Computed values

Formula  Case  Theory  Result
aminated monoclinic HfO2(001), with 3.8 bridging NH2 and 3.8 bridging OH per nm²  recoil ejection of O from the surface, kick along the outward normal to the O atom, which has 2 O-Hf bonds to the surface and lies 1.25 Å below the highest atom, 1.06 nm² cell at 0 K, one trajectory after a recoil of 11.03 eV  r²SCAN molecular dynamics  attractive force drawing O back to the surface after 4.78 fs 5.06 eV/Å; attractive force drawing O back to the surface after 10.22 fs 5.37 eV/Å; attractive force drawing O back to the surface after 15.69 fs 4.22 eV/Å; attractive force drawing O back to the surface after 23.75 fs 1.96 eV/Å; attractive force drawing O back to the surface after 32.74 fs 1.26 eV/Å; attractive force drawing O back to the surface after 43.24 fs 0.79 eV/Å
rearranged form of fluorinated wurtzite ZnO(10-10), with F  recoil ejection of O from the surface, individual trajectory of oxygen recoiling perpendicularly outward from 1.75 Å below the slab's highest atom, initial kinetic energy 7.915 eV, 4 O–Zn bonds to the surface, 0 K, 1.34 nm² cell  r²SCAN molecular dynamics  attractive force drawing O back to the surface after 73.95 fs 0.23 eV/Å; attractive force drawing O back to the surface after 94.95 fs 0.15 eV/Å